Simulation summary

Formula & Case & Method & Remark & Result \\
\hline
amorphous In-Ga-Zn oxide (In:Ga:Zn = 2:1:3) & In atom (with a share of the trapped electrons; neighbours O at 2.06, 2.19, 2.30 and 2.64 Å; nearest metal In at 2.73 Å; 1.56 Å from the defect) at an O vacancy with one H 2.2 Å away (charge -1; as H on metal; the missing O was bonded to 1 Ga and 2 Zn; the metals nearest to the vacant site are In at 1.6 Å, In at 1.8 Å, Ga at 2.5 Å, Zn at 2.6 Å and Zn at 3.2 Å) & HSE06 ΔSCF on r2SCAN geometries & not checked against measurements; a learned potential made the glass; the structure isn't a minimum in HSE06; metals trap two of the electrons, and in HSE06 such forms are almost never as stable as charge +1; includes a lasting rearrangement of the glass; without the cell's charged background, about 0.2 eV higher per unit of positive charge & In 3d chemical shift in binding energy, referenced to the average of all In sites in the defect-free film -0.10 eV \\
amorphous phase of In-Ga-Zn-O with 5:1:3 cation stoichiometry & metal with a share of the trapped electrons at an O vacancy holding one H (charge -1; with two electrons trapped on metals) & HSE06 ΔSCF on r2SCAN geometries & not checked against measurements; a learned potential made the glass; without the cell's charged background, about 0.2 eV higher per unit of positive charge; most sites may ionize in a larger cell; most sites are probably less stable than at charge +1 & mean In 3d core-level binding-energy shift over the 20 sites bonded to 4 O (relative to the In mean in the defect-free film) -0.35 eV; mean In 3d core-level binding-energy shift over the 6 sites bonded to 5 O (relative to the In mean in the defect-free film) -0.50 eV \\
model 2 of the amorphous SiO2/amorphous InGaZnO4 heterostructure & In atom (bonded to 5 O at 2.05 to 2.21 Å; 5.7 Å from the defect's centre; 3.4 Å into the amorphous InGaZnO4 from the interface) at an O vacancy with added H (charge +3; 0.6 Å into the amorphous InGaZnO4 from the interface) in a stack & r2SCAN ΔSCF on HSE06 geometries & atoms' shifts narrowly missed their lab check; one small model of the interface; includes a wider rearrangement of the stack; atoms move off their sites; the passivant doesn't stay bonded at the defect & In 3d BE shift (reference: mean peak position inside the amorphous InGaZnO4, defect absent) 0.75 eV \\
amorphous indium-zinc oxide (1:5 In:Zn) & In atom (with a share of the trapped electrons; neighbours O at 2.11, 2.21, 2.21 and 2.57 Å; nearest metal Zn at 2.55 Å; 3.24 Å from the defect) at interstitial H (charge -1; as a hydroxyl; nearest metals Zn at 2.4 Å, Zn at 2.4 Å, Zn at 2.7 Å, Zn at 2.7 Å and Zn at 3.0 Å) & r2SCAN ΔSCF & not checked against measurements; a learned potential made the glass; it may ionize in a larger cell; metals trap two of the electrons, and in HSE06 such forms are almost never as stable as charge +1; includes a lasting rearrangement of the glass; without the cell's charged background, about 0.2 eV higher per unit of positive charge & In 3d chemical shift in binding energy, referenced to the average of all In sites in the defect-free film -0.32 eV \\
amorphous phase of In-Ga-Zn-O with 4:1:1 cation stoichiometry & In atom (with a share of the trapped electrons; neighbours O at 2.15, 2.16, 2.21, 2.21 and 2.32 Å; nearest metal In at 2.96 Å; 2.12 Å from the defect) at an O vacancy (charge 0; the missing O was bonded to 4 In; nearest metals In at 1.8 Å, In at 2.1 Å, In at 2.2 Å, In at 2.8 Å and In at 3.5 Å) & HSE06 ΔSCF on r2SCAN geometries & not checked against measurements; a learned potential made the glass; includes a lasting rearrangement of the glass & In 3d chemical shift in binding energy, referenced to the average of all In sites in the defect-free film -0.30 eV \\
amorphous indium-zinc oxide (2:1 In:Zn) & In atom (with a share of the trapped electrons; neighbours O at 2.11, 2.22, 2.35 and 2.47 Å; nearest metal In at 2.85 Å; 1.99 Å from the defect) at an O vacancy holding one H (charge -1; as H on metal; the missing O was bonded to 3 In; nearest metals In at 1.9 Å, In at 2.0 Å, In at 2.7 Å, Zn at 3.0 Å and Zn at 3.1 Å) & r2SCAN ΔSCF & not checked against measurements; a learned potential made the glass; it may ionize in a larger cell; metals trap two of the electrons, and in HSE06 such forms are almost never as stable as charge +1; without the cell's charged background, about 0.2 eV higher per unit of positive charge & In 3d chemical shift in binding energy, referenced to the average of all In sites in the defect-free film -0.06 eV \\
amorphous phase of In-Ga-Zn-O with 2:3:1 cation stoichiometry & In atom (with a share of the trapped electrons; neighbours O at 2.21, 2.26, 2.50 and 2.52 Å; nearest metal In at 2.91 Å; 2.82 Å from the defect) at interstitial H (charge -1; as a hydroxyl; nearest metals Ga at 2.3 Å, Ga at 2.3 Å, Ga at 2.7 Å, In at 2.8 Å and In at 2.9 Å) & LAK ΔSCF on r2SCAN geometries & not checked against measurements; a learned potential made the glass; metals trap two of the electrons, and in HSE06 such forms are almost never as stable as charge +1; without the cell's charged background, about 0.2 eV higher per unit of positive charge & In 3d chemical shift in binding energy, referenced to the average of all In sites in the defect-free film -0.20 eV \\
wurtzite zinc monoxide & Ag_Zn–In_Zn center, charge 0, atom: In with 4 O at 2.03 to 2.07 Å, part of the defect & r2SCAN ΔSCF & such values missed their lab check, which had only other elements & In 3d core-level binding energy shift relative to substitutional In on the Zn site in charge state +1 -0.52 eV; initial-state component of the In 3d XPS chemical shift, referenced to indium substituting for zinc in the +1 charge state -0.51 eV; final-state component of the In 3d CLS (vs. In_Zn with q = +1) -0.01 eV \\
amorphous InGaZnO4 (cooled at 3 K/ps) & In atom (with a share of the trapped electrons; neighbours O at 2.20, 2.27, 2.28, 2.29 and 2.41 Å; nearest metal Ga at 2.86 Å; 1.78 Å from the defect) at an O vacancy with one H 2.3 Å away (charge -1; as H on metal; the missing O was bonded to 2 In and 1 Ga; the metals nearest to the vacant site are Ga at 1.4 Å, In at 1.8 Å, In at 2.2 Å, Ga at 3.3 Å and Zn at 3.5 Å) & r2SCAN ΔSCF & not checked against measurements; a learned potential made the glass; metals trap two of the electrons, and in HSE06 such forms are almost never as stable as charge +1; without the cell's charged background, about 0.2 eV higher per unit of positive charge & In 3d chemical shift in binding energy, referenced to the average of all In sites in the defect-free film 0.04 eV \\
amorphous indium-zinc oxide (1:1 In:Zn) & In atom (neighbours O at 2.05, 2.11, 2.12, 2.22 and 2.41 Å; nearest metal Zn at 3.01 Å; 2.38 Å from the defect) at interstitial H (charge +1; as a hydroxyl; nearest metals In at 2.4 Å, Zn at 2.4 Å, In at 2.7 Å, Zn at 2.7 Å and In at 2.7 Å) & HSE06 ΔSCF on r2SCAN geometries & not checked against measurements; a learned potential made the glass; without the cell's charged background, about 0.2 eV higher per unit of positive charge & In 3d chemical shift in binding energy, referenced to the average of all In sites in the defect-free film 0.33 eV \\
amorphous In-Ga-Zn oxide (In:Ga:Zn = 3:2:1) & In atom (neighbours O at 2.07, 2.13, 2.18, 2.21, 2.26 and 2.31 Å; nearest metal In at 2.96 Å; 2.97 Å from the defect) at interstitial H (charge +1; as a hydroxyl; nearest metals In at 2.6 Å, In at 2.7 Å, In at 2.7 Å, Ga at 2.8 Å and In at 3.0 Å) & LAK ΔSCF on r2SCAN geometries & not checked against measurements; a learned potential made the glass; without the cell's charged background, about 0.2 eV higher per unit of positive charge & In 3d chemical shift in binding energy, referenced to the average of all In sites in the defect-free film 0.05 eV \\
amorphous indium-gallium oxide (3:1 In:Ga) & In atom (neighbours O at 2.12, 2.15, 2.18, 2.26 and 2.34 Å; H at 1.90 Å; nearest metal In at 3.22 Å; 1.9 Å from the defect) at two interstitial H from a split H2 (charge 0; as one H on metal and a hydroxyl; the metals nearest to either H are In at 1.9 Å, In at 2.4 Å, Ga at 2.4 Å, In at 2.5 Å and In at 2.9 Å) & LAK ΔSCF on r2SCAN geometries & not checked against measurements; a learned potential made the glass & In 3d chemical shift in binding energy, referenced to the average of all In sites in the defect-free film -0.03 eV \\